Simulation summary

With HSE06 on r2SCAN+rVV10 geometries, we obtain for a proton bound to O at the 180° domain wall on (11-20) in R3c LiNbO3 (for the Y wall, with a charge-+1 defect at (0.625, 0.875, 0.25) in rhombohedral coordinates of the non-polar parent and a wall defect density of 1 per 82 Å²) (remark: not checked against measurements; uncorrected for its images' field, which can attract the wall) a barrier to the wall stepping through the defect in the more favorable direction of 0.221 eV, a migration barrier for the domain-wall step through the defect, harder direction of 0.254 eV, an overall activation energy for the domain wall to cross the defect, easier direction of 0.447 eV and an overall activation energy for the domain wall to cross the defect, harder direction of 0.467 eV.
With PBEsol on r2SCAN+rVV10 geometries, we obtain for La substituting for Hf at the 180° domain wall on (010) in ferroelectric orthorhombic (Pca2_1) HfO2 (tetragonal mode preserved across the wall, polar layers in registry, charge state -1, defect at (0, 0, 0) in the nonpolar parent cell, one defect per 106 Å² of wall, wall motion with O remaining inside its cation tetrahedron) (remark: not checked against measurements; uncorrected for its images' field, which can attract the wall) a barrier to the wall stepping through the defect in the more favorable direction of 0.128 eV, a migration barrier for the domain-wall step through the defect, harder direction of 0.549 eV, an overall activation energy for the domain wall to cross the defect, easier direction of 0.689 eV and an overall activation energy for the domain wall to cross the defect, harder direction of 0.873 eV.
Calculations on Hf in place of Nb at the 180° domain wall on (11-20) in R3c LiNbO3 (the Y wall, charge -1, defect at (0.5, 0.5, 0.5) of the non-polar parent's rhombohedral cell, one defect per 82 Å² of wall) with PBEsol on r2SCAN+rVV10 geometries (remark: not checked against measurements; uncorrected for its images' field, which can attract the wall) yield a barrier to the wall stepping through the defect in the more favorable direction of 0.106 eV, a migration barrier for the domain-wall step through the defect, harder direction of 0.108 eV, an overall activation energy for the domain wall to cross the defect, easier direction of 0.270 eV and an overall activation energy for the domain wall to cross the defect, harder direction of 0.273 eV.
Calculations on wurtzite AlN with Nd replacing Al at the 180° domain wall on (11-20) (armchair IDB, q = 0, 1 defect per 107 Å² of wall, rigid planar wall motion) with HSE06 on r2SCAN+rVV10 geometries (remark: not checked against measurements) yield a barrier to the wall stepping through the defect in the more favorable direction of 1.842 eV, a migration barrier for the domain-wall step through the defect, harder direction of 1.842 eV, an overall activation energy for the domain wall to cross the defect, easier direction of 2.198 eV, an overall activation energy for the domain wall to cross the defect, harder direction of 2.198 eV and a total barrier to moving the same area of domain wall with no defect present of 2.017 eV.
Calculations on V_O at the 180° (010) DW in polar o-phase Hf0.5Zr0.5O2 (Pca2_1) (with the tetragonal pattern reversed and the polar layers in register, which is locally Pbca, cations ordered in planes that alternate along c, at +1% biaxial strain across the polar axis, charge +2, defect at (0.25, 0.25, 0.25) of the non-polar parent's cell, 4-fold O site, one defect per 53 Å² of wall, wall moving with oxygen crossing the cation plane) with r2SCAN+rVV10 (remark: not checked against measurements; uncorrected for its images' field, which can attract the wall) yield a barrier to the wall stepping through the defect in the more favorable direction of 1.233 eV, a migration barrier for the domain-wall step through the defect, harder direction of 1.241 eV, an overall activation energy for the domain wall to cross the defect, easier direction of 1.233 eV and an overall activation energy for the domain wall to cross the defect, harder direction of 1.297 eV.
With PBEsol on r2SCAN+rVV10 geometries, we obtain for Y substituting for Zr at the 180° domain wall on (010) in ferroelectric orthorhombic (Pca2_1) ZrO2 (tetragonal mode preserved across the wall, polar layers in registry, charge state -1, defect at (0, 0, 0) in the nonpolar parent cell, one defect per 54 Å² of wall, wall motion with O remaining inside its cation tetrahedron) (remark: not checked against measurements; uncorrected for its images' field, which can attract the wall) a barrier to the wall stepping through the defect in the more favorable direction of 0.092 eV, a migration barrier for the domain-wall step through the defect, harder direction of 0.233 eV, an overall activation energy for the domain wall to cross the defect, easier direction of 0.269 eV and an overall activation energy for the domain wall to cross the defect, harder direction of 0.309 eV.
Calculations on a proton sitting on O at the 180° domain wall parallel to (010) in the polar orthorhombic Pca2₁ phase of Hf0.5Zr0.5O2 (X_2^- mode changes sign across the DW, polar layers unshifted (locally Pbca), [001] layered cation ordering, q = +1, O_3c site at (0.25, 0.75, 0.25) in the nonpolar reference cell, 1 defect/53 Å² of DW, DW motion by O shifts across the cation plane) with r2SCAN+rVV10 (remark: not checked against measurements; uncorrected for its images' field, which can attract the wall) yield a barrier to the wall stepping through the defect in the more favorable direction of 0.709 eV, a migration barrier for the domain-wall step through the defect, harder direction of 0.757 eV, an overall activation energy for the domain wall to cross the defect, easier direction of 0.830 eV and an overall activation energy for the domain wall to cross the defect, harder direction of 0.847 eV.
Calculations on V_O at the 180° (010) DW in polar o-phase HfO2 (Pca2_1) (with the tetragonal pattern reversed and the polar layers in register, which is locally Pbca, charge +2, defect at (0.25, 0.75, 0.25) of the non-polar parent's cell, 3-fold O site, one defect per 53 Å² of wall, wall moving with oxygen staying in its cation tetrahedron) with r2SCAN+rVV10 (remark: not checked against measurements; the top may be too high, as the path runs back on itself; uncorrected for its images' field, which can attract the wall) yield a barrier to the wall stepping through the defect in the more favorable direction of 0.613 eV, a migration barrier for the domain-wall step through the defect, harder direction of 0.700 eV, an overall activation energy for the domain wall to cross the defect, easier direction of 2.129 eV and an overall activation energy for the domain wall to cross the defect, harder direction of 2.129 eV.
Calculations on an B_Al–O_N complex at the 180° domain wall lying in the (10-10) plane of wurtzite AlN (zigzag inversion domain boundary (IDB*), charge state q = +1, defect at fractional coordinates (0.333, 0.667, 0) and (0.333, 0.667, -0.5) of the non-polar parent cell, one defect per 93 Å² of wall, planar wall motion) with r2SCAN on r2SCAN+rVV10 geometries (remark: not checked against measurements; uncorrected for its images' field, which can attract the wall) yield a barrier to the wall stepping through the defect in the more favorable direction of 2.073 eV, a migration barrier for the domain-wall step through the defect, harder direction of 2.341 eV, an overall activation energy for the domain wall to cross the defect, easier direction of 3.110 eV and an overall activation energy for the domain wall to cross the defect, harder direction of 3.743 eV.
With PBEsol on r2SCAN+rVV10 geometries, we obtain for wurtzite AlN with O replacing N at the 180° domain wall on (21-30) (IDB* with kinks every 2½ cells, wall stepping by motion of these kinks, -2% biaxial strain perpendicular to the polar axis, charge state +1, one defect per 81 Å² of wall area) (remark: not checked against measurements; uncorrected for its images' field, which can attract the wall) a barrier to the wall stepping through the defect in the more favorable direction of 0.996 eV, a migration barrier for the domain-wall step through the defect, harder direction of 1.000 eV, an overall activation energy for the domain wall to cross the defect, easier direction of 1.317 eV and an overall activation energy for the domain wall to cross the defect, harder direction of 1.361 eV.
With LDA on r2SCAN+rVV10 geometries, we obtain for Sc substituting for Hf at the 180° domain wall on (010) in ferroelectric orthorhombic (Pca2_1) Hf0.5Zr0.5O2 (tetragonal distortion pattern retained, polar layers in registry, cations ordered in alternating (001) planes, q = -1, defect at fractional coordinates (0, 0, 0) of the nonpolar parent, 53 Å² of wall per defect, wall migration without O atoms leaving their cation tetrahedra) (remark: not checked against measurements; uncorrected for its images' field, which can attract the wall) a barrier to the wall stepping through the defect in the more favorable direction of 0.033 eV, a migration barrier for the domain-wall step through the defect, harder direction of 0.168 eV, an overall activation energy for the domain wall to cross the defect, easier direction of 0.292 eV and an overall activation energy for the domain wall to cross the defect, harder direction of 0.293 eV.
With LDA on r2SCAN+rVV10 geometries, we obtain for W substituting for Hf at the 180° domain wall on (010) in ferroelectric orthorhombic (Pca2_1) HfO2 (tetragonal mode preserved across the wall, polar layers in registry, charge state +2, defect at (0, 0, 0) in the nonpolar parent cell, one defect per 53 Å² of wall, wall motion with O remaining inside its cation tetrahedron) (remark: not checked against measurements; uncorrected for its images' field, which can attract the wall) a barrier to the wall stepping through the defect in the more favorable direction of 0.464 eV, a migration barrier for the domain-wall step through the defect, harder direction of 0.630 eV, an overall activation energy for the domain wall to cross the defect, easier direction of 0.716 eV and an overall activation energy for the domain wall to cross the defect, harder direction of 0.718 eV.
With HSE06 on r2SCAN+rVV10 geometries, we obtain for a nitrogen vacancy located in the (10-10) 180° domain wall of wurtzite-structure AlN (zigzag-type IDB*, defect charge state +1, defect coverage of one per 93 Å² of wall, planar wall displacement) (remark: not checked against measurements; uncorrected for its images' field, which can attract the wall) a barrier to the wall stepping through the defect in the more favorable direction of 2.657 eV, a migration barrier for the domain-wall step through the defect, harder direction of 2.909 eV, an overall activation energy for the domain wall to cross the defect, easier direction of 3.296 eV and an overall activation energy for the domain wall to cross the defect, harder direction of 3.305 eV.
Calculations on wurtzite GaN with B replacing Ga at the 180° domain wall on (21-30) (IDB* model, kink interval 2½ cells, step mechanism: kink motion, charge: 0, wall area per defect: 87 Å²) with LDA on r2SCAN+rVV10 geometries (remark: not checked against measurements) yield a barrier to the wall stepping through the defect in the more favorable direction of 1.107 eV, a migration barrier for the domain-wall step through the defect, harder direction of 1.108 eV, an overall activation energy for the domain wall to cross the defect, easier direction of 1.395 eV, an overall activation energy for the domain wall to cross the defect, harder direction of 1.395 eV and a total barrier to moving the same area of domain wall with no defect present of 1.146 eV.
With r2SCAN on r2SCAN+rVV10 geometries, we obtain for a vacancy of O at the 180° domain wall on (11-20) in R3c LiNbO3 (for the Y wall, with a charge-+2 defect at (0.875, 0.25, 0.625) in rhombohedral coordinates of the non-polar parent and a wall defect density of 1 per 82 Å²) (remark: not checked against measurements; uncorrected for its images' field, which can attract the wall) a barrier to the wall stepping through the defect in the more favorable direction of 0.016 eV, a migration barrier for the domain-wall step through the defect, harder direction of 0.055 eV, an overall activation energy for the domain wall to cross the defect, easier direction of 0.359 eV and an overall activation energy for the domain wall to cross the defect, harder direction of 0.385 eV.
Calculations on Zr_Ti substitutional defect at the 180° DW on (100) in tetragonal PbTiO3 (pseudomorphic to SrTiO3, q = 0, defect coordinates (0.5, 0.5, 0.5) referred to the non-polar parent structure, defect coverage of one per 145 Å² of wall, planar wall displacement) with HSE06 on r2SCAN+rVV10 geometries (remark: not checked against measurements; may not be converged with the cell's length) yield a barrier to the wall stepping through the defect in the more favorable direction of 0.759 eV, a migration barrier for the domain-wall step through the defect, harder direction of 0.759 eV, an overall activation energy for the domain wall to cross the defect, easier direction of 1.038 eV, an overall activation energy for the domain wall to cross the defect, harder direction of 1.040 eV and a total barrier to moving the same area of domain wall with no defect present of 0.934 eV.
Calculations on wurtzite ZnO with Ga replacing Zn at the 180° domain wall on (10-10) (zigzag-type IDB*, defect charge state +1, defect coverage of one per 101 Å² of wall, planar wall displacement) with HSE06 on r2SCAN+rVV10 geometries (remark: not checked against measurements; uncorrected for its images' field, which can attract the wall) yield a barrier to the wall stepping through the defect in the more favorable direction of 1.416 eV, a migration barrier for the domain-wall step through the defect, harder direction of 1.550 eV, an overall activation energy for the domain wall to cross the defect, easier direction of 1.563 eV and an overall activation energy for the domain wall to cross the defect, harder direction of 1.579 eV.
With HSE06 on r2SCAN+rVV10 geometries, we obtain for the iron–oxygen vacancy pair (Fe on the Ti site) located at the 180° (100) domain boundary in tetragonal PbTiO3 (a and b fixed to the SrTiO3 lattice, charge state +1, defect pair at (0.5, 0.5, 0.5) and (0, 0.5, 0.5) in the nonpolar parent cell, wall area 65 Å² per pair, wall kept planar during motion) (remark: not checked against measurements; uncorrected for its images' field, which can attract the wall; may not be converged with the cell's length) a barrier to the wall stepping through the defect in the more favorable direction of 0.131 eV, a migration barrier for the domain-wall step through the defect, harder direction of 0.432 eV, an overall activation energy for the domain wall to cross the defect, easier direction of 0.800 eV and an overall activation energy for the domain wall to cross the defect, harder direction of 0.801 eV.
Calculations on wurtzite AlN with Fe replacing Al at the 180° domain wall on (11-20) (armchair IDB, q = 0, 1 defect per 107 Å² of wall, rigid planar wall motion) with r2SCAN on r2SCAN+rVV10 geometries (remark: not checked against measurements) yield a barrier to the wall stepping through the defect in the more favorable direction of 1.970 eV, a migration barrier for the domain-wall step through the defect, harder direction of 1.970 eV, an overall activation energy for the domain wall to cross the defect, easier direction of 2.135 eV, an overall activation energy for the domain wall to cross the defect, harder direction of 2.135 eV and a total barrier to moving the same area of domain wall with no defect present of 2.048 eV.
With r2SCAN on r2SCAN+rVV10 geometries, we obtain for wurtzite AlN with Hf replacing Al at the 180° domain wall on (10-10) (zigzag-type IDB*, defect charge state +1, defect coverage of one per 93 Å² of wall, planar wall displacement) (remark: not checked against measurements; uncorrected for its images' field, which can attract the wall) a barrier to the wall stepping through the defect in the more favorable direction of 2.849 eV, a migration barrier for the domain-wall step through the defect, harder direction of 2.888 eV, an overall activation energy for the domain wall to cross the defect, easier direction of 3.178 eV and an overall activation energy for the domain wall to cross the defect, harder direction of 3.191 eV.
With LDA on r2SCAN+rVV10 geometries, we obtain for wurtzite AlN with Ce replacing Al at the 180° domain wall on (11-20) (armchair IDB, q = +1, 1 defect per 107 Å² of wall, rigid planar wall motion) (remark: not checked against measurements; uncorrected for its images' field, which can attract the wall) a barrier to the wall stepping through the defect in the more favorable direction of 1.512 eV, a migration barrier for the domain-wall step through the defect, harder direction of 1.513 eV, an overall activation energy for the domain wall to cross the defect, easier direction of 2.060 eV and an overall activation energy for the domain wall to cross the defect, harder direction of 2.108 eV.
Calculations on the Sn_Nb point defect in R3c LiNbO3, located at the 180° domain wall with wall plane (11-20) (for the Y wall, with a charge--1 defect at (0.5, 0.5, 0.5) in rhombohedral coordinates of the non-polar parent and a wall defect density of 1 per 82 Å²) with PBEsol on r2SCAN+rVV10 geometries (remark: not checked against measurements; uncorrected for its images' field, which can attract the wall) yield a barrier to the wall stepping through the defect in the more favorable direction of 0.113 eV, a migration barrier for the domain-wall step through the defect, harder direction of 0.113 eV, an overall activation energy for the domain wall to cross the defect, easier direction of 0.309 eV and an overall activation energy for the domain wall to cross the defect, harder direction of 0.310 eV.
With PBEsol on r2SCAN+rVV10 geometries, we obtain for wurtzite AlN with Ge replacing Al at the 180° domain wall on (11-20) (armchair IDB, q = +1, 1 defect per 107 Å² of wall, rigid planar wall motion) (remark: not checked against measurements; uncorrected for its images' field, which can attract the wall) a barrier to the wall stepping through the defect in the more favorable direction of 2.079 eV, a migration barrier for the domain-wall step through the defect, harder direction of 2.079 eV, an overall activation energy for the domain wall to cross the defect, easier direction of 2.151 eV and an overall activation energy for the domain wall to cross the defect, harder direction of 2.152 eV.
Calculations on P in place of N at the 180° domain wall on (21-30) in wurtzite AlN (an IDB* with a kink every 2½ cells, whose step moves those kinks, charge 0, one defect per 82 Å² of wall) with HSE06 on r2SCAN+rVV10 geometries (remark: not checked against measurements) yield a barrier to the wall stepping through the defect in the more favorable direction of 0.832 eV, a migration barrier for the domain-wall step through the defect, harder direction of 0.849 eV, an overall activation energy for the domain wall to cross the defect, easier direction of 1.246 eV, an overall activation energy for the domain wall to cross the defect, harder direction of 1.286 eV and a total barrier to moving the same area of domain wall with no defect present of 1.011 eV.